First-principles data

[r²SCAN+rVV10] Si(100)-(2×1) with 0.5 ML OH and 0.5 ML H (one of each on every dimer, OH all on one side of the row), band of the rock of CH3 bonded to Si (mixed with the antisymmetric Si-C stretch of CH3 bonded to Si; the 2nd highest in wavenumber of 3 such; 2 modes per cell) at the reacting site after the step O-H* + SiMe3(NMe2) → O-SiMe3* + HNMe2, supercell cross-section 1.2 nm² (remark: the product may have lower forms): relative weight of the specified vibration in the band = 61 %
[r²SCAN+rVV10] a-SiO2 surface at a coverage of 4.1 OH/nm², band of the rock of CH2 bonded to C and Si (the higher in wavenumber of 2 such; one mode per cell) at the reacting site after the step O-H* + Si(nPr)(OMe)3 → O-Si(nPr)(OMe)2* + MeOH, supercell cross-section 1.5 nm² (remark: one small patch, and a learned potential made the glass; the product may have lower forms): relative weight of the specified vibration in the band = 19 %